First-principles data

conversion of [MoO4]²⁻ and C3H6O3 to [MoO3(C3H4O3)]²⁻ and H2O in the aqueous phase, ligand, in any protonation state: L-lactate / ωB97M-V/SMD//B3LYP-D4 with 12 explicit outer waters (remark: not checked against measurements, and ωB97M-V/SMD's mean absolute error on binding constants is 1.8 log units) / decadic logarithm of Keq at 25 °C 4.4 / standard reaction free energy ΔG° at 25 °C -25.0 kJ mol⁻¹
gas-phase reaction MoCl(NMe2)4 → Mo(NMe2)4 + Cl / a collision-limit estimate on ωB97M(2)//PBE0-D3(BJ) (remark: not checked against measurements; the functionals disagree widely) / log10 of the upper-bound first-order rate constant (s⁻¹) in the high-pressure limit at 200 °C -16.4 / log10 of the upper-bound first-order rate constant (s⁻¹) in the high-pressure limit at 300 °C -10.9 / log10 of the upper-bound first-order rate constant (s⁻¹) in the high-pressure limit at 400 °C -7.0
clean (2×1)-reconstructed Si0.5Ge0.5(001), reaction SiH2Cl2(g) → SiHCl2* + H* (dissociative adsorption) at the two atoms of one dimer (bare Si and bare Si), surface supercell of 2.46 nm² / transition-state theory on RPBE//r2SCAN+rVV10 (remark: r2SCAN+rVV10 missed its lab check on barriers; one random arrangement of the alloy) / log10 of the rate in s⁻¹ per unoccupied site for gas-phase reactant at 1 Torr crossing the barrier at 400 °C -2.3 / log10 of the rate in s⁻¹ per unoccupied site for gas-phase reactant at 1 Torr crossing the barrier at 600 °C -1.4 / log10 of the rate in s⁻¹ per unoccupied site for gas-phase reactant at 1 Torr crossing the barrier at 800 °C -0.8 / log10 of the rate in s⁻¹ per unoccupied site for gas-phase reactant at 1 Torr crossing the barrier at 1000 °C -0.4
dangling bond on a Si atom back-bonded to three Si atoms, with F added, near the interface between Al2O3 and Si(001), depth 0.9 Å in the Si, upper (001) face against Al2O3, interface 1 / HSE06 (remark: one site in one model; shallow levels aren't counted; a lower structure may be missing; the passivant also bonds to other atoms) / charge state of lowest formation energy over the whole Si band gap 0.00 e
bare Si(001)-2×1, band of the Ge-Si stretch of SiH2 bonded to C and Ge (mixed with the motion of the slab's own bonds; one mode per cell) at the reacting site after the step SiH3CH3(g) → SiH2CH3* + H* (at the two atoms of one dimer (bare Si and bare Ge)), simulation cell of 2.4 nm² / PBEsol (remark: the product may have lower forms) / avg. bond length (stretching bonds) 2.382 Å
wz-AlN:Mg,Zr with 25% Mg and 25% Zr as percentages of all cation sites, no applied stress, one quasirandom Al24Mg12Zr12N48 supercell, single-domain homogeneous reversal by way of the h-BN-type structure / PBEsol (remark: not checked against measurements) / ferroelectric switching barrier 23.3 meV per formula unit / energy difference between the reversed and initial states at fixed dopant positions -3.2 meV per formula unit / half the switched polarization along c 95.3 μC/cm2
amorphous In-Zn-O with In:Zn = 1:3, O atom (bonded to 4 Zn; 3.83 Å from the defect) at interstitial H (charge -1; as a hydroxyl; nearest metals Zn at 2.2 Å, Zn at 2.3 Å, Zn at 2.4 Å, Zn at 2.6 Å and In at 2.8 Å) / r2SCAN (remark: such values missed their lab check; a learned potential made the glass; it may ionize in a larger cell; metals trap two of the electrons, and in HSE06 such forms are almost never as stable as charge +1) / C_Q (e²qQ/h) of ¹⁷O 1.79 MHz / EFG tensor asymmetry 0.79
isolated Ga atom on substrate-free 1H-WS2 single layer with a through-thickness S divacancy, one S atom missing from each face at the same lateral site / rev-vdW-DF2 on r2SCAN+rVV10 geometries (remark: not checked against measurements) / through-plane migration barrier across the sheet from the landing site 3.88 eV
free-standing ZrO2 slab (parent phase: tetragonal P42/nmc, orientation: (001), cation layers: 6), hkl for a 3.6 × 3.6 × 5.2 Å cell, ε_biax = -3%, bare / r2SCAN+rVV10 (remark: not checked against measurements) / average surface M–O_2c bond length 2.00 Å / average net atomic charge (Bader) of surface oxygen with 2 cation neighbors -1.26 e / average surface M–O_4c bond length 2.22 Å / average net atomic charge (Bader) of surface oxygen with 4 cation neighbors -1.33 e
Ca3Zr2O7 in the Ruddlesden-Popper structure, (001) film at 0% biaxial strain, space group Cmc21, the ideal Ruddlesden-Popper cell's axes a ≤ b / PBEsol (remark: not checked against measurements) / average polar displacement of Zr along a 0.043 Å / mean polar displacement Δ_Zr along b 0.043 Å / average c-axis polar displacement of zirconium atoms 0.000 Å / ionic polarisation (point-charge model, formal valences) 14.4 μC/cm2
gas-phase reaction SiF3(OAc) → SiF3 + OAc / r2SCAN-D4//PBE0-D3(BJ) (remark: not checked against measurements) / enthalpy of bond dissociation at 298 K 476.8 kJ mol⁻¹
bare CoSi2(111), ending in a Si-Co-Si trilayer, surface Co atom (bonded to 7 Si, and to O of the adsorbate; 0.7 Å below the adsorbate-free surface's top heavy atom) beside intact adsorbed HCHO, coverage 0.91 per nm² / r2SCAN ΔSCF on r2SCAN+rVV10 geometries (remark: its lab check passed, but had no case like this) / Co 2p3/2 binding energy shift relative to the substrate peak -0.39 eV / Co 2p3/2 initial-state shift vs. the substrate line -0.21 eV / Co 2p3/2 XPS shift due to final-state effects, measured from the substrate's own peak -0.18 eV